Simulation summary

α-cristobalite SiO2(101) with 4.9 single silanols per nm², those unreacted O-H bonds that were held in place (5 per cell) around the step O-HfCl3* + H2S → O-HfCl2(SH)* + HCl (earlier: HfCl4 binds at O-H and loses Cl as HCl), 1.6 nm² cell by finite-field PBEsol (remark: not checked against measurements; the product may have lower forms; each bond is taken as a local mode) => total IR int. of their str. modes (after step, out-of-plane E-field) 156 km/mol
otherwise H-covered 4H-SiC(11-20), those unreacted Si-H bonds that were held in place (4 per cell) around the step SiH4(g) → SiH3* + H* (at two bonded surface atoms (bare Si and bare C)), 1.1 nm² cell by finite-field PBEsol (remark: not checked against measurements; each bond is taken as a local mode) => total IR absorption intensity of these bonds' stretches in the step's initial state (E-field along the surface normal) 89 km/mol
(OH + H)/AlN(10-10) at full coverage (one OH atop each surface Al, one H atop each surface N), those unreacted O-H bonds that were held in place (2 per cell) around the step O-H* + MoO2Cl2 → O-MoO2Cl* + HCl, 0.9 nm² cell by finite-field PBEsol (remark: not checked against measurements; each bond is taken as a local mode) => total IR absorption intensity of these bonds' stretches in the step's initial state (E-field along the surface normal) 21 km/mol
hydroxylated monoclinic HfO2(-111) slab carrying 2.3 bridging and 2.3 terminal OH groups per square nanometer, those unreacted O-H bonds that were held in place (2 per cell) around the step O-H* + TiCl4 → O-TiCl3* + HCl, 1.3 nm² cell by finite-field PBEsol (remark: not checked against measurements; each bond is taken as a local mode) => total IR absorption intensity of these bonds' stretches in the step's initial state (E-field along the surface normal) 20 km/mol
Si(001)(2×1)-H, those unreacted Si-H bonds that were held in place (14 per cell) around the step BH3(g) + H* → BH2* + H2(g) (at a surface Ge atom next to Si), 2.4 nm² cell by finite-field PBEsol (remark: not checked against measurements; the product may have lower forms; each bond is taken as a local mode) => total IR int. of their str. modes (after step, out-of-plane E-field) 173 km/mol
hydroxylated MgO(111) with 13.1 bridging OH groups per nm², those unreacted O-H bonds that were held in place (6 per cell) around the step O-H* + HfCl4 → O-HfCl3* + HCl, 0.9 nm² cell by finite-field PBEsol (remark: not checked against measurements; the product may have lower forms; each bond is taken as a local mode) => total IR int. of their str. modes (after step, out-of-plane E-field) 51 km/mol